Q: What does PBEsol give for NbRh2Hg in I4/mmm (+2% biaxial strain in the (001) plane)?
A: The volume is 15.9 Å³/atom.

Task: estimate the LDA result for TiMo3S2Se6 in P3m1 (-4.5% biaxial strain in the (0001) plane).
Answer: near-Fermi-level density of states (DOS, window half-width ≈ 0.4 eV) 0.219 states/eV per atom

Task: estimate the DD-r2SCANH result for KHBr2 in R-3m (on the lattice of KHCl2).
Answer: theoretical smallest valence-to-conduction band gap at the same k-point 7.782 eV

Task: estimate the MS2 result for Rh7Pt in No. 225.
Answer: near-Fermi-level density of states (DOS, window half-width ≈ 0.2 eV) 1.285 states/eV per atom